First-principles data

Si3GeO8 [C2] (+1.12% shear strain between [010] and [001]) was studied in PBEsol, where its effective mass of electrons equals 0.59 m_0.
Within PBE, tetragonal Pb2ZrTiO6 (PZT 50/50) [P4mm] (uniaxial [100] strain of -1%) is found to have a cell volume per atom of 14 Å³/atom.
Within PBEsol, trigonal C1 Ge1 Si6 [P3m1] is found to have a calculated VBM–CBM gap of 0.0 eV.
tetragonal Ge1 O4 Sn1 [P-42_1m] was studied in PBE (remark: doubtful: it includes the strain energy of another functional's geometry), where its formation enthalpy equals -1.6 eV/atom.
tetragonal Co1 O4 Sb1 [I-4m2] (biaxially strained by +1.6% in the (100) plane, cell otherwise fixed) was studied in PBE (remark: doubtful), where its net magnetization equals 0.2 μB per atom.
Cd4SnSiO8 [I-4] (+1.5% uniaxial strain along [001]) was studied in PET-MAD-S 1.6 (machine-learned potential), where its cell volume per atom equals 15 Å³/atom.
Within LDA, rock-salt zinc telluride [Fm-3m] is found to have a density of states within about 0.2 eV of the Fermi energy of 0.461 states/eV per atom and an average Fermi velocity of 6.611 10⁵ m/s.
tetragonal Ag1 I1 O4 [I-42m] (+0.5% equibiaxial strain in (001)) was studied in PBE+D3(BJ), where its εzz (z normal to the (001) plane) equals -0.628 %.